Compound	Space group	System	Theory	Volume [Å^3/atom]
C6H10S2	#14	+0.75% biaxial strain in the (001) plane	r2SCAN+D3(BJ)	10.6